Calculated properties

DFT-r2SCAN gives glassy Ca₇Zr₃ (remark: a learned potential made the glass; the alloy has partly unmixed; not converged) a Seebeck coefficient S at 300 K of 5.5 μV K⁻¹. DFT-r2SCAN predicts that glassy Ni-B-Ta (38 at.% B and 12 at.% Ta, balance Ni) (remark: a learned potential made the glass; not converged) has a Seebeck coefficient S at 300 K of 2.8 μV K⁻¹. DFT-r2SCAN predicts that amorphous Zr29Y27Cu22Ti22 (remark: a learned potential made the glass; not converged) has a Seebeck coefficient S at 300 K of 2.5 μV K⁻¹. DFT-r2SCAN gives glassy W-B-Nb (31 at.% B and 12 at.% Nb, balance W) (remark: a learned potential made the glass; not converged) a Seebeck coefficient S at 300 K of -2.1 μV K⁻¹. DFT-r2SCAN gives glassy Zr-Y (33 at.% Y, balance Zr) (remark: a learned potential made the glass; some cells are partly ordered; not converged) a Seebeck coefficient S at 300 K of 1.3 μV K⁻¹. DFT-r2SCAN gives amorphous Ti55La27Nb18 (remark: a learned potential made the glass; the alloy has partly unmixed; not converged) a Seebeck coefficient S at 300 K of 0.1 μV K⁻¹. DFT-r2SCAN predicts that glassy Ca₃Al₂ (remark: a learned potential made the glass; not converged) has a Seebeck coefficient S at 300 K of 2.4 μV K⁻¹. DFT-r2SCAN gives glassy Zr-Cu-Al (28 at.% Cu and 18 at.% Al, balance Zr) (remark: a learned potential made the glass; not converged) a Seebeck coefficient S at 300 K of 1.1 μV K⁻¹. DFT-r2SCAN predicts that amorphous Mo72Ni16Nb12 (remark: a learned potential made the glass; some cells are partly ordered; not converged) has a Seebeck coefficient S at 300 K of 3.0 μV K⁻¹. DFT-r2SCAN predicts that glassy Ni-Zr-P (27 at.% Zr and 25 at.% P, balance Ni) (remark: a learned potential made the glass; not converged) has a Seebeck coefficient S at 300 K of 1.5 μV K⁻¹. DFT-r2SCAN predicts that glassy W-B-Nb (38 at.% B and 12 at.% Nb, balance W) (remark: a learned potential made the glass; not converged) has a Seebeck coefficient S at 300 K of 0.1 μV K⁻¹. DFT-r2SCAN predicts that glassy Ta-Ir-Si (21 at.% Ir and 14 at.% Si, balance Ta) (remark: a learned potential made the glass; not converged) has a Seebeck coefficient S at 300 K of 1.8 μV K⁻¹. DFT-r2SCAN gives Ta-N glass (23 at.% N, balance Ta) (remark: a learned potential made the glass; some cells are partly ordered; not converged) a Seebeck coefficient S at 300 K of 3.6 μV K⁻¹. DFT-r2SCAN gives glassy W₃Zr (remark: a learned potential made the glass; some cells are partly ordered; not converged) a Seebeck coefficient S at 300 K of 1.6 μV K⁻¹. DFT-r2SCAN predicts that glassy Zr-Ni-Al (26 at.% Ni and 7 at.% Al, balance Zr) (remark: a learned potential made the glass; not converged) has a Seebeck coefficient S at 300 K of 2.6 μV K⁻¹. DFT-r2SCAN gives glassy NiTa (remark: a learned potential made the glass; some cells are partly ordered; not converged) a Seebeck coefficient S at 300 K of 0.8 μV K⁻¹.